Simulation summary

HSE06 on r2SCAN geometries run on hexagonal SiC (silicon carbide) (P6₃mc), interstitial He at the Si core of the Frank partial of vacancy type, 4H polytype, b = 1/4[0001], ξ along ⟨11-20⟩, faulted (0001) plane, lowest-energy core among those searched, 12.3 Å line length per defect (remark: not checked against measurements) finished: most stable charge state at the dislocation core with the Fermi level at mid-gap = 0.00 e, thermodynamically stable defect charge state in bulk, midgap Fermi level = 0.00 e, core-site defect level (+2/0) above bulk E_v = 0.83 eV
HSE06 on r2SCAN geometries run on Ca interstitial in a-HfO₂, E_F at midgap (remark: not checked against measurements; a learned potential made the glass) finished: minimum-energy charge state q = 2 e
r²SCAN run on In interstitial in a-Zr₂Al₂O₇, E_F at midgap (remark: not checked against measurements; a learned potential made the glass) finished: minimum-energy charge state q = 3 e
r2SCAN+rVV10 on r2SCAN geometries run on one Ag atom inserted into an a-C:H network containing 36% hydrogen, E_F at midgap (remark: not checked against measurements; the glass is a bond-switching model; charge or spin leaves the guest in some cells; an electronic state is unsure) finished: minimum-energy charge state q = 0.00 e